Simulation summary

According to GGA-PBEsol, Mn-site Zn in Heusler MnCo₂Ge (1 out of 8) has a density of electronic states g(E) within roughly 0.4 eV on either side of the Fermi level of 0.461 states/eV per atom, a spin polarisation near the Fermi level of 49.61 %, a net spin magnetic moment per cell of 35.04 μB and a highest spin moment of any atom of 2.893 μB. At the PET-OMat-S (machine-learned potential) level, a neutral Al-on-P antisite (site 1 of 3) in Ga6Al2P3As5 [Pm] (32-atom cell, from the pure elements) shows an energy of formation of 2.5 eV. According to GGA-PBEsol, a neutral Se vacancy defect (site 1 of 4) in ordered Cd₀.₂Zn₀.₈Se₀.₈Te₀.₂ [Cm, no. 8] (30-site supercell) (remark: doubtful) has a net spin magnetic moment per cell of 0.444 μB and a highest spin moment of any atom of 0.031 μB. According to r²SCAN, W₂Al(112̄0) [P3̄m1, no. 164] (t_film = 13.3 Å) has a specific surface energy of 2.7 J/m².